DFT results

1. Cd2TeSe (space group P-4m2), -2.4% biaxial strain in the (110) plane: r²SCAN lattice strain perpendicular to the (110) planes 3.258 %
2. FePtNi6 (space group P4/mmm), -0.5% (110) biaxial strain: GGA-PBEsol lattice strain perpendicular to the (110) planes 0.372 %
3. La3FeAl2O9 (space group P4/mmm), +2% (110) biaxial strain: GGA-PBEsol lattice strain perpendicular to the (110) planes -1.210 %
4. InLiO (space group P4/mmm), -0.8% biaxial strain in the (110) plane: LDA lattice strain perpendicular to the (110) planes 0.872 %
5. SrPbTi2O6 (space group I-42m), +1.5% (110) biaxial strain: GGA-PBE lattice strain perpendicular to the (110) planes -1.085 %
6. HfZr3O8 (space group P-42m), -3% (110) biaxial strain: GGA-PBEsol lattice strain perpendicular to the (110) planes 3.643 %
7. Mn2Co2N (space group P4/mmm), -1% (110) biaxial strain: GGA-PBEsol lattice strain perpendicular to the (110) planes 0.756 %
8. zirconium orthogermanate (space group I-4m2), +3% (110) biaxial strain: LDA lattice strain perpendicular to the (110) planes -3.507 %
9. NaGdGa6 (space group P4/mmm), -1.5% (110) biaxial strain: GGA-PBE lattice strain perpendicular to the (110) planes 1.120 %
10. Cs3TaO8 (space group I-42m), +1.5% (110) biaxial strain: r²SCAN lattice strain perpendicular to the (110) planes -1.348 %
11. LaCuOSe (space group P4/nmm), +1% biaxial strain in the (110) plane: GGA-PBE (remark: doubtful) lattice strain perpendicular to the (110) planes -0.753 %
12. HfZrTiSiO8 (space group I-4m2), +2% (110) biaxial strain: GGA-PBE lattice strain perpendicular to the (110) planes -2.338 %
13. SrCu2O2 (space group I41/amd), +1% (110) biaxial strain: r²SCAN lattice strain perpendicular to the (110) planes -1.308 %
14. Ba2ZrTiO6 (space group P4/mmm), -1.6% (110) biaxial strain: GGA-PBE lattice strain perpendicular to the (110) planes 1.078 %
15. manganese monoselenide (space group I-4m2), -1% (110) biaxial strain: LDA lattice strain perpendicular to the (110) planes 1.521 %
16. NbZrSi2O8 (space group I-4m2), +3% biaxial strain in the (110) plane: GGA-PBEsol lattice strain perpendicular to the (110) planes -3.897 %